Calculated properties

At the AM05 level, Bi substituting for Te in MgTe [Imm2] (under +0.5% of biaxial strain in the (110) plane, 1 in 16) shows a computed largest energy gap near the Fermi level of 1.802 eV and a computed ε(lowest unoccupied) − ε(highest occupied) of 0.000 eV. In experiments on undoped MgTe (zincblende, F-43m), the band gap is 3.4 eV (direct, low temperature).

According to r2SCAN+D4, orthorhombic Ga6InP7 [Imm2, orthorhombic] has a computed largest energy gap near the Fermi level of 1.747 eV and a computed ε(lowest unoccupied) − ε(highest occupied) of 1.747 eV.